LiNbO3-type ZnGeO3 (R3c) by NEVPT2 -> Ni²⁺ ³A_2 → ³T_2 transition energy 1.05 eV, ³T1(F) crystal-field transition energy of divalent nickel 1.79 eV, E(³T_1(P)) of Ni²⁺ 3.36 eV
dimagnesium silicate (Fd-3m) by NEVPT2 -> Ni²⁺ ³A_2 → ³T_2 transition energy 1.21 eV, ³T1(F) crystal-field transition energy of divalent nickel 2.03 eV, E(³T_1(P)) of Ni²⁺ 3.60 eV
Ca4ZnO5 (R-3m) by NEVPT2 -> Ni²⁺ ³A_2 → ³T_2 transition energy 0.93 eV, ³T1(F) crystal-field transition energy of divalent nickel 1.58 eV, E(³T_1(P)) of Ni²⁺ 3.21 eV
Mg6Sn7O20 (P-1) by NEVPT2 -> Ni²⁺ ³A_2 → ³T_2 transition energy 0.90 eV, ³T1(F) crystal-field transition energy of divalent nickel 1.53 eV, E(³T_1(P)) of Ni²⁺ 3.17 eV
magnesium ditantalate (Pbcn) by NEVPT2 -> Ni²⁺ ³A_2 → ³T_2 transition energy 0.76 eV, ³T1(F) crystal-field transition energy of divalent nickel 1.31 eV, E(³T_1(P)) of Ni²⁺ 3.01 eV
Mg3Ga2Te4O18 (R32) by NEVPT2 -> Ni²⁺ ³A_2 → ³T_2 transition energy 0.70 eV, ³T1(F) crystal-field transition energy of divalent nickel 1.26 eV, E(³T_1(P)) of Ni²⁺ 3.00 eV
MgTiTeO6 (P4_2nm) by NEVPT2 -> Ni²⁺ ³A_2 → ³T_2 transition energy 1.08 eV, ³T1(F) crystal-field transition energy of divalent nickel 1.83 eV, E(³T_1(P)) of Ni²⁺ 3.43 eV
magnesium disulfate (P1) by NEVPT2 -> Ni²⁺ ³A_2 → ³T_2 transition energy 0.81 eV, ³T1(F) crystal-field transition energy of divalent nickel 1.41 eV, E(³T_1(P)) of Ni²⁺ 3.10 eV